Simulation summary

With PBE0-D3(BJ)/SMD//B3LYP-D4 with no outer waters, we obtain for the aqueous half-reaction [MoO2Cl(OH)(H2O)2] + H⁺ + e⁻ ⇌ [MoOCl(OH)2(H2O)2] (remark: the same calculation in ωB97M-V/SMD missed its lab check; the method's mean absolute error on like measurements is 0.38 V) a standard electrode potential relative to the standard hydrogen electrode (SHE) of 0.30 V.

With optB88-vdW//rev-vdW-DF2, we obtain for SiHF2* → SiF2* + H* on Ir(111) (remark: not checked against measurements) a ΔEr (each adsorbed species calculated separately) of -0.91 eV.

With transition-state theory on ωB97M-V//r²SCAN+rVV10, we obtain for the reaction C4H12NSi* + H2O → C4H13NOSi + H* at a full inhibitor layer of bis(dimethylamino)dimethylsilane (bound by SiMe2(NMe2)2 + H* → SiC4H12N* + C2H7N; 2.0 per nm²) on beta-Si3N4 (0001) with 6.0 OH and 6.0 NH groups per nm² (cell footprint 1.50 nm², gas pressure set to 10 Pa) (remark: r2SCAN+rVV10 missed its lab check on layers' densities and losses; the slab has a lower form) a log10 of the net turnover frequency in s⁻¹ at 150 °C, neglecting competing reactions of -14.9, a log10 of the net turnover frequency in s⁻¹ at 250 °C, neglecting competing reactions of -12.2, a log10 of the net turnover frequency in s⁻¹ at 350 °C, neglecting competing reactions of -10.3 and a log10 of the net turnover frequency in s⁻¹ at 450 °C, neglecting competing reactions of -9.0.

With transition-state theory on HSE06-D3(BJ)//r²SCAN+rVV10, we obtain for the reaction [C4H10O3P]* + Mo(PhEt)2 → [C4H10O3P]Mo(PhEt)* + PhEt (Mo(PhEt)2 = bis(ethylbenzene)molybdenum) at a full inhibitor layer of butylphosphonic acid (bound by BuPO3H2 + OH* → PC4H10O3* + H2O; 5.4 per nm²), less one molecule per cell, on amorphous Al2O3 with 7.2×10¹⁴ OH/cm² (cell footprint 1.11 nm², gas pressure set to 10 Pa) (remark: not checked against measurements; crowded by its periodic images; from a constrained structure, not a true saddle; one patch of a glass that a learned potential made; the products lie above the transition state; the reference layer relaxed to a lower form; the slab has a lower form; with estimated vibrations) an Arrhenius activation energy of the surface reaction starting from the adsorbed state at 250 °C of 2.56 eV and a log10 of the rate constant from the adsorbed state in s⁻¹ at 250 °C of -12.5.

With unimolecular rate theory on ωB97M-V//PBE0-D3(BJ), we obtain for gaseous HfCpCl3 (10 Pa in a N2 background of 100 Pa) (remark: this method missed its lab check on main-group rates) an upper bound on the total one-step unimolecular decomposition rate constant, as log10(k/s⁻¹), at 100 °C of -40.1, an upper bound on the total one-step unimolecular decomposition rate constant, as log10(k/s⁻¹), at 200 °C of -27.3, an upper bound on the total one-step unimolecular decomposition rate constant, as log10(k/s⁻¹), at 300 °C of -18.9, an upper bound on the total one-step unimolecular decomposition rate constant, as log10(k/s⁻¹), at 400 °C of -13.1 and a temperature where the upper bound to the summed rate of one-step unimolecular decomposition pathways equals 0.01 s⁻¹ of 735 °C.

Calculations on the gas-phase ligand exchange Rh(CH2CHCH2)(CO)2 + AlCl3 → RhCl(CO)2 + Al(CH2CHCH2)Cl2 with transition-state theory with Eckart tunneling on r²SCAN-D4//ωB97X-D3(BJ) (remark: not checked against measurements; in ωB97M-V at 300 °C it's limited by the products' separation, so only an upper bound; overstated, as the saddle lies below the reactants) yield a log10(k∞/cm³ molecule⁻¹ s⁻¹) at 100 °C of -30.7, a log10(k∞/cm³ molecule⁻¹ s⁻¹) at 200 °C of -25.9, a log10(k∞/cm³ molecule⁻¹ s⁻¹) at 300 °C of -22.7 and a log10(k∞/cm³ molecule⁻¹ s⁻¹) at 400 °C of -20.4.

Calculations on Mo/N-terminated β-Mo2N(001) with adsorbed MoO2Cl with r²SCAN+rVV10//rev-vdW-DF2 (remark: the same calculation in rev-vdW-DF2 missed its lab check on binding energies) yield a harmonic-oscillator adsorption free energy at 10 Pa, 200 °C of -4.25 eV, a harmonic-oscillator adsorption free energy at 10 Pa, 300 °C of -3.95 eV and a harmonic-oscillator adsorption free energy at 10 Pa, 400 °C of -3.64 eV.

With rev-vdW-DF2 on r²SCAN+rVV10 geometries, we obtain for one Pd atom on free-standing graphene with a divacancy whose 4 rim atoms are replaced by O (remark: the same calculation in r2SCAN+rVV10 missed its lab check) a −ΔE_ads at the most stable site, relative to the free atom of 1.55 eV, a transition-state energy for penetration relative to the free atom of 0.66 eV, an energy at the most stable site relative to an adatom on the pristine sheet of -0.24 eV and an energy relative to an adatom on the pristine sheet at the transition state for passing through of 1.96 eV.

With BEEF-vdW on rescaled rev-vdW-DF2 geometries, we obtain for I in place of one Cu atom 2.5 Å below the Cu(110) surface (remark: the same calculation in rev-vdW-DF2 missed its lab check on pure metals; metastable, as a structure with a displaced host atom lies lower) a substitution energy ΔE_sub (I source: HI gas minus 0.5 H2, Cu sink: solid Cu) of 2.34 eV and an impurity segregation energy, E(this site) − E(same site type 3.7 Å deep) of -0.08 eV.

Calculations on the gas-phase reaction Mo(SiMe3)F5 → MoF5 + SiMe3 with a collision-limit estimate on r²SCAN-D4//PBE0-D3(BJ) (remark: not checked against measurements) yield a log10 of the upper-bound first-order rate constant (s⁻¹) in the high-pressure limit at 200 °C of 3.5, a log10 of the upper-bound first-order rate constant (s⁻¹) in the high-pressure limit at 300 °C of 6.3 and a log10 of the upper-bound first-order rate constant (s⁻¹) in the high-pressure limit at 400 °C of 8.3.

Calculations on an O atom (bonded to 1 In, 1 Ga and 2 Zn at 1.90 to 2.22 Å) in amorphous InGaZnO_x (In/Ga/Zn molar ratio 2/2/1) (defect-free, melt-quenched sample 7) with r2SCAN (remark: such values missed their lab check; a learned potential made the glass) yield a ¹⁷O quadrupolar coupling constant C_Q of 1.21 MHz and an EFG tensor asymmetry of 0.56.

Calculations on (dimethylamino)trimethylsilane adsorbed on α-cristobalite SiO2(101) with 4.9 single silanols per nm² (1.63 nm² cell) with transition-state theory on rev-vdW-DF2//r²SCAN+rVV10 (remark: not checked against measurements) yield an activation energy of non-dissociative desorption at 250 °C (Arrhenius) of 0.88 eV, a log10 k_des (k_des in s⁻¹) for desorption of the intact molecule at 150 °C of 7.6, a log10 k_des (k_des in s⁻¹) for desorption of the intact molecule at 250 °C of 9.6, a log10 k_des (k_des in s⁻¹) for desorption of the intact molecule at 350 °C of 10.9 and a log10 k_des (k_des in s⁻¹) for desorption of the intact molecule at 450 °C of 11.9.

With PBEsol on r²SCAN+rVV10 geometries, we obtain for Y in place of Al at the 180° domain wall on (21-30) in wurtzite AlN (an IDB* with a kink every 2½ cells, whose step moves those kinks, at +2% biaxial strain across the polar axis, charge 0, one defect per 82 Å² of wall) (remark: not checked against measurements) an energy barrier for the domain wall to step through the defect in the easier direction of 0.560 eV, a domain-wall step barrier through the defect, harder direction of 0.581 eV, an overall DW propagation barrier across the defect site (easier direction) of 0.910 eV, a highest overall energy barrier for domain-wall motion past the defect in the harder direction of 0.973 eV and a barrier to domain-wall motion in the defect-free reference, same wall area of 0.752 eV.

With rev-vdW-DF2, we obtain for atomic F adsorbed on Mo(110) precovered with 10.7 O per nm² (1.12 nm² cell) (remark: this method missed its lab check on clean surfaces; the layer has a lower arrangement that the search missed) an adsorption energy ΔE_ads (exothermic negative) of -5.01 eV and a coverage-induced change in adsorption energy from the clean surface (positive if weaker) of 0.17 eV.

Calculations on the gas-phase electron-impact dissociative ionization e + In(SiH3)3 → In(SiH3)2⁺ + SiH3 + 2e with r²SCAN-D4//ωB97X-D3(BJ) (remark: not checked against measurements) yield a thermochemical threshold Eth(0 K) of 8.55 eV.

With LAK on r²SCAN geometries, we obtain for an O atom (bonded to 1 In and 3 Zn; 3.87 Å from the defect) at interstitial H (charge +1; as a hydroxyl; nearest metals Zn at 2.4 Å, Zn at 2.5 Å, Zn at 2.6 Å, In at 2.8 Å and In at 3.6 Å) in amorphous In-Ga-Zn oxide (In:Ga:Zn = 4:2:3) (remark: such values missed their lab check; a learned potential made the glass; includes a lasting rearrangement of the glass) a ¹⁷O quadrupolar coupling constant C_Q of 2.84 MHz.

Calculations on single Pt atom on S-deficient freestanding monolayer 1T-TiS2, one S atom removed from the top surface with rev-vdW-DF2 on r²SCAN+rVV10 geometries (remark: the same calculation in r2SCAN+rVV10 missed its lab check) yield a −ΔE_ads at the most stable site, relative to the free atom of 5.32 eV, a transition-state energy for penetration relative to the free atom of -3.50 eV, an energy at the most stable site relative to an adatom on the pristine sheet of -0.66 eV and an energy relative to an adatom on the pristine sheet at the transition state for passing through of 1.16 eV.

With ωB97M-V without VV10//ωB97X-D3(BJ), we obtain for gaseous TaCl4(NH2) (name: amidotetrachlorotantalum) (remark: not checked against measurements) a static isotropic electronic polarizability α_iso of 16.4 Å3.

Calculations on B2H6 adsorbed on amorphous Si2N2O substrate exposing 1.7 NH2, 3.4 OH and 3.4 NH sites per square nanometer (cell footprint 1.18 nm², gas pressure set to 10 Pa) with transition-state theory on rev-vdW-DF2//r²SCAN+rVV10 (remark: not checked against measurements; one patch of a glass that a learned potential made; the slab has a lower form) yield a log10 θeq of the intact molecule at 250 °C, neglecting reactions of -8.0.

With r2SCAN, we obtain for an additional O atom in a-MoN (in one cell, at the most stable site, with nearby atoms Mo 2.10, Mo 2.12, Mo 2.21, Mo 2.25, Mo 2.37 Å away) (remark: a most stable site has a host atom moved to another place, and a lower one may have been missed; a learned potential made the glass) an O vibrational frequency (frozen host, lowest of three modes) of 388 cm⁻¹, an O vibrational frequency (host atoms fixed, middle of three modes) of 458 cm⁻¹ and a vibrational frequency ν_max of O (highest of 3 modes, fixed host) of 520 cm⁻¹.

With r²SCAN+rVV10, we obtain for polar orthorhombic (Pca21) Hf0.5Zr0.5O2 with Y on 6.25% of the cation sites and compensating vacancies on 1.56% of the O sites (clamped to the polar phase's (111) plane at 0% biaxial strain, in its own lowest orientation, one quasi-random Hf15Zr15Y2O63 cell) (remark: not checked against measurements) a minimum pseudocubic lattice parameter of 5.057 angstrom, a median of the three pseudocubic lattice parameters of 5.097 angstrom and a longest pseudocubic lattice parameter of 5.256 angstrom.

With r²SCAN ΔSCF on HSE06 geometries, we obtain for an O atom (bonded to 2 Ga at 1.87 to 1.94 Å and 2 Zn at 2.09 to 2.21 Å; 5.1 Å into the amorphous InGaZn4O7 from the interface) in a stack of amorphous HfO2 on amorphous InGaZn4O7 (remark: atoms' shifts narrowly missed their lab check; one small model of the interface) a ΔEB(O 1s) referenced to the average line position inside the a-InGaZn4O7 layer of 1.12 eV.

Calculations on the reaction SiBr2Cl2* → SiBrCl2* + Br* on Si-terminated Mo5Si3(110) with harmonic transition-state theory on RPBE//rev-vdW-DF2 (remark: DFT didn't follow the whole path) yield a log10 of the reverse rate constant in s⁻¹ at 300 °C, per site at unit coverages of -2.8 and a log10 of the reactive sticking coefficient at 300 °C of -12.9.

Calculations on a 4-layer stack of WSe2 in AbA BaB AcA CaC stacking (sites lettered from the bottom, anions in capitals) with rev-vdW-DF2 with spin-orbit coupling (remark: not checked against measurements) yield an energy of the valence band top at the Gamma point measured from the vacuum level above of -5.073 eV, a layer 1 character of the valence-band maximum (bottom layer = 1) of 6 %, a layer 2 character of the valence-band maximum (bottom layer = 1) of 32 %, a layer 3 character of the valence-band maximum (bottom layer = 1) of 48 %, a layer 4 character of the valence-band maximum (bottom layer = 1) of 15 % and a conduction-band minimum (CBM) located 0.56 of the way from Γ to K, measured from the upper-surface vacuum level of -4.119 eV.

Calculations on a T-phase (P42/nmc) ZrO2 (001) film with 4 layers of metal ions and vacuum on both sides (indexed with a = 3.6 Å, b = 3.6 Å, c = 5.2 Å, no adsorbates) with r²SCAN+rVV10 (remark: not checked against measurements) yield a surface energy σ (mean of both faces) of 1.63 J/m2, an energy difference E − Em (m: bulk monoclinic P21/c phase) of 718.0 meV per cation, an E_rel of the parent crystal (reference: bulk monoclinic P21/c) of 60.9 meV per cation and an abs. face-to-face vacuum-level offset of 0.00 eV.

With transition-state theory on optB88-vdW//r²SCAN+rVV10 (no better than guessing on published processes), we obtain for the initial uptake of tricarbonyl(trimethylenemethane)ruthenium after the inhibitor (dimethylamino)trimethylsilane (100 Pa; a full layer wherever it stays) on bare Ru(0001) against SiOCH (modelled by methylated amorphous SiO2 with 2.8 Si-CH3 and 1.4 OH per nm²) (p_precursor = 10 Pa) (remark: r2SCAN+rVV10 missed its lab check on sticking probabilities; first steps on ideal surfaces, not a film's selectivity; one patch of a glass that a learned potential made; the slab may have a lower form; this approach missed its lab check on selectivity; uptake on Ru(0001) is rough; uptake on SiOCH may be too low) a log10(R_Ru(0001)/R_SiOCH) for uptake at 150 °C of 4.3, a log10(R_Ru(0001)/R_SiOCH) for uptake at 250 °C of 3.3 and a log10(R_Ru(0001)/R_SiOCH) for uptake at 350 °C of 2.6.

Calculations on gaseous FeMe (name: methyliron) with ωB97M-V//ωB97X-D3(BJ) (remark: not checked against measurements) yield a vertical ionization energy of 7.21 eV, an AIE of 7.21 eV, a vertical electron affinity of 0.60 eV, an adiabatic electron affinity EA_ad of 0.68 eV and a vertical electron detachment energy of the anion of 0.73 eV.

Calculations on the TiSi(210) slab with one O atom substituted at the Ti site 0.4 Å below its Si/Ti-terminated surface (axes b < c < a, O relaxes off the site) with rev-vdW-DF2 (remark: this method missed its lab check on pure metals; metastable, as the impurity lies over 1 eV lower away from the site) yield a ΔE for host + H2O(g) → host with O replacing one Ti + H2(g) + Ti(s) of 1.68 eV and an impurity segregation energy, E(this site) − E(same site type 5.1 Å deep) of -1.48 eV.

Calculations on the Zn⁺ + OH + 2e⁻ product channel in the electron ionization of gas-phase Zn(OH) with r²SCAN-D4//ωB97X-D3(BJ) (remark: not checked against measurements) yield a thermochemical threshold Eth(0 K) of 11.35 eV.

With r2SCAN, we obtain for an In atom (bonded to 5 O; 2.69 Å from the defect) at interstitial H (charge +1; as a hydroxyl; nearest metals In at 2.5 Å, In at 2.7 Å, In at 2.7 Å, Ga at 2.7 Å and Ga at 2.8 Å) in InGaZnO4 in the amorphous phase (remark: not checked against measurements; a learned potential made the glass; without the cell's charged background, about 0.2 eV higher per unit of positive charge; with the core hole its sign may differ) an In 1s binding energy shift in the initial-state approximation, relative to the In mean in the pristine film of -0.08 eV and an initial-state contribution to the In 1s binding energy shift, referenced to the same atom with no defect present of 0.13 eV.

With r2SCAN, we obtain for an O atom (bonded to 1 In and 3 Zn; 3.70 Å from the defect) at interstitial H (charge +1; as a hydroxyl; nearest metals Zn at 2.4 Å, Zn at 2.6 Å, Zn at 2.6 Å, In at 2.7 Å and In at 2.8 Å) in amorphous In-Zn oxide (In:Zn = 1:2) (remark: such values missed their lab check; a learned potential made the glass) a ¹⁷O quadrupolar coupling constant C_Q of 3.23 MHz and an EFG tensor asymmetry of 0.41.

With r²SCAN-D4//ωB97X-D3(BJ), we obtain for the gas-phase dissociative electron attachment e⁻ + tBuF → tBu⁻ + F (parent molecule: tert-butyl fluoride) (remark: not checked against measurements) a thermochemical threshold Eth(0 K) of 4.98 eV.